Computed values

GGA-PBEsol run on ordered Zn0.5Mg0.5O (No. 59) finished: V/N = 9.5 Å³/atom
GGA-PBEsol run on B3Mo2 (No. 44) finished: Debye temperature Θ_D from the average sound velocity = 820.7 K